Simulation summary

formula	space group	case	method	remark	result
HfB2	P6/mmm	Li on Hf's site	PBEsol on r2SCAN geometries	not checked against measurements; may not be converged with the cell's size	solution energy (against bulk Li and bulk Hf) 2.89 eV
low-cristobalite SiO2(101) (single-silanol coverage: 4.9 nm⁻²)	-	band of the bend of OH bonded to Si (mixed with the Si-O stretch of OH bonded to Si; motion of the slab's own bonds; the 2nd highest in wavenumber of 3 such; one mode per cell) at the reacting site after the step Hf-O-H* + ZnEt2 → Hf-O-ZnEt* + C2H6 (earlier: HfCl4 binds at O-H and loses Cl as HCl, then H2O replaces the grafted group's Cl with OH, releasing HCl (three times)), lateral cell size 1.6 nm²	r2SCAN+rVV10	not checked against measurements; the product may have lower forms	infrared intensity (per cell, field normal to the surface) 0.0 km/mol
O interstitial at SiO2/4H-SiC interfaces on the two polar faces	-	2.2 Å into the 4H-SiC from interface 2, the C face, (000-1), of 4H-SiC against SiO2, bonded to 3 Si at charge +2, bonded to 1 C + 2 Si at charge -2	HSE06	one site in one model; includes a wider rearrangement of the stack; involves a charge that breaks a bond of the interface's own; the defect moves or rebonds away from this site; its depth differs with its charge; this method missed its lab check	transition level above valence band of 4H-SiC (+2/+1) 0.90 eV; transition level below conduction band of 4H-SiC (+2/+1) 2.23 eV; transition level above valence band of amorphous SiO2 (+2/+1) 3.28 eV; transition level below conduction band of amorphous SiO2 (+2/+1) 4.19 eV; transition level above valence band of 4H-SiC (+1/0) 1.67 eV; transition level below conduction band of 4H-SiC (+1/0) 1.47 eV
Si0.5Ge0.5(100)-(2×1), with one Cl on each dimer atom	-	etch step Cl(g) → Cl (on its neighbour Si), with none of the surface's bonds parted (the first reaction of Cl• near the Si-Si back bond of (*GeCl)(*Si)2SiCl), near the site: one Si atom starts bonded to Si at 2.35, Ge at 2.38, Ge at 2.40, Ge at 2.40 Å, 1.22 nm² cell	r2SCAN+rVV10	not checked against measurements; one random arrangement of the alloy; without the halogen atom's spin-orbit coupling	adsorption energy before reaction (negative if bound) -0.32 eV
In4 cluster adsorbed on clean TaC(100)	-	most stable three-dimensional or standing geometry	r2SCAN+rVV10	-	shortest In-In distance within the cluster 2.94 Å; shortest distance to a surface C atom 2.34 Å; net Bader charge on the cluster 0.40 e; net Hirshfeld spin moment on the cluster 0.0 μB; adhesion energy against the free cluster frozen in this shape (positive if bound) 5.44 eV
the gas-phase protolysis Si(CH3)3(N(CH3)2) + CH3C(O)OH → Si(CH3)2(N(CH3)2)(OC(CH3)(O)) + CH4	-	-	transition-state theory with Eckart tunneling on ωB97M-V//ωB97X-D3(BJ)	this method missed its lab check on rates	log10 of the reaction probability per collision (100 °C, high-pressure limit) -27.7; log10 of the reaction probability per collision (200 °C, high-pressure limit) -23.4; log10 of the reaction probability per collision (300 °C, high-pressure limit) -20.6; log10 of the reaction probability per collision (400 °C, high-pressure limit) -18.5
Ta4N3	I4/mmm	silicon substitutional on tantalum (Si_Ta), defect rock-salt structure with ordered vacancies, lowest of the crystallographically distinct sites	PBEsol on r2SCAN geometries	not checked against measurements	solution energy (against bulk Si and bulk Ta) 2.50 eV
α-Al2O3	R-3c	Tc on Al's site, charge 0, spin 1, about C1 symmetry, nucleus: Al with 6 O at 1.83 to 1.98 Å, 3.27 Å from the atom with the most spin	HSE06	-	quadrupole coupling eQVzz/h of ²⁷Al 2.40 MHz; field-gradient asymmetry η 0.85; net spin on the atom (in its Voronoi cell) 0.004 electrons; net s spin on the atom (in its PAW sphere) 0.002 electrons; net p spin on the atom (in its PAW sphere) 0.002 electrons; net d spin on the atom (in its PAW sphere) 0.001 electrons
ordered Hf0.5Zr0.5O2	Pc	nitrogen–tantalum defect pair (N_O–Ta_Hf), atomically ordered alloy, global-minimum geometry for each charge state q	DD-r2SCAN	not checked against measurements	transition level above valence band (-1/-2) 5.68 eV; pressure coefficient of the transition level's height above the valence band (-1/-2) 24 meV/GPa; pressure coefficient of the transition level's depth below the conduction band (-1/-2) -10 meV/GPa
C on O's site with added H near the interface of amorphous SiO2 on amorphous InGaZnO4 (model 2)	-	distance from interface 1 into the amorphous SiO2: 1.7 Å	TASK	one site in one model; shallow levels aren't counted; the passivant doesn't stay bonded at the defect; a nearby site is lower; a lower state of another sort isn't counted; includes a wider rearrangement of the stack; a more oxidized form may be more stable	stable charge with the Fermi level at the VBM of amorphous InGaZnO4 5 e
hydroxylated m-HfO2(-111) slab with 2.3 singly coordinated and 2.3 bridge-bonded OH groups per nm² of surface	-	Cl atom (bonded to Hf of the surface; accepting an H bond from O) of reacted SiMe2Cl2 (split into C2H6ClSi (on Hf and O) and Cl (on Hf)), adsorbate coverage of 0.76 per nm²	r2SCAN on r2SCAN+rVV10 geometries	other products may be lower	Bader charge of Cl (ground state) -0.69 e; Bader charge of Cl (with the core hole, counting its charge) 0.05 e; adsorbate's gain of Bader electrons with the core hole (which overstates the charge transfer) 0.22
amorphous Ga-Zn oxide (Ga:Zn = 2:1)	-	O atom (bonded to 2 Ga and 1 Zn; 3.94 Å from the defect) at an O vacancy with one H 2.6 Å away (charge -1; as H on metal; the missing O was bonded to 3 Ga; the metals nearest to the vacant site are Ga at 1.4 Å, Ga at 1.6 Å, Ga at 2.2 Å, Ga at 3.4 Å and Zn at 3.4 Å)	HSE06 on r2SCAN geometries	such values missed their lab check; a learned potential made the glass; metals trap two of the electrons; the sign means little, as η is near 1	quadrupole coupling C_Q of ¹⁷O 4.17 MHz
bulk crystalline ZnCl2	Pna21	etch reaction ZnCl2(s) + 2 H2O(g) → Zn(OH)2(g) + 2 HCl(g)	ωB97M-V//r2SCAN+rVV10	only r2SCAN+rVV10 has a lab check's verdict	overall reaction energy per atom removed 3.55 eV
the reaction Si2Cl6* → SiCl2SiCl3* + Cl* on Ni/Si-terminated NiSi(111) precovered with 6.9 CO per nm²	-	1.16 nm² cell	harmonic transition-state theory on optB88-vdW//rev-vdW-DF2	the same calculation in rev-vdW-DF2 missed its lab check on clean surfaces' barriers; the surface itself rearranges; the barrier may be too low, as DFT didn't follow the whole path; may be too fast, as any rise to the separated fragments isn't counted	log10 of the forward rate constant in s⁻¹ (200 °C) -3.6; log10 of the forward rate constant in s⁻¹ (300 °C) -0.7; log10 of the forward rate constant in s⁻¹ (400 °C) 1.3; log10 of the reaction probability per collision from the gas (300 °C, if the layer doesn't block it) -11.0
beta-gallia	C2/m	hafnium–lithium defect pair (Hf_Ga–Li_Ga), charge +1, spin 1, on the Ga site with 4 O at a mean 1.84 Å and the Ga site with 6 O at a mean 2.00 Å, about C1 symmetry, nucleus: Li with 4 O at 1.82 to 1.94 Å, part of the defect, 1.94 Å from the atom with the most spin	HSE06	-	principal ⁷Li hyperfine value (smallest in size) -0.71 MHz; principal ⁷Li hyperfine value (middle in size) -2.38 MHz; principal ⁷Li hyperfine value (largest in size) -6.35 MHz
(0001) slab in vacuum with 7 cation layers cleaved from bulk wurtzite ZnO (space group P6_3mc)	-	2×2 cell, with 2 × (OH⁻ added on the positive face and H⁺ added on the negative face), doped with 1 In for Zn and 1 N for O per 36 Å² cell, dopants in the outermost cation layer at the polarization's negative face	PBEsol on r2SCAN+rVV10 geometries	not checked against measurements; sensitive to the arrangement of H	change on doping in the vacuum-level step (polarization's positive face minus polarization's negative face) -0.36 eV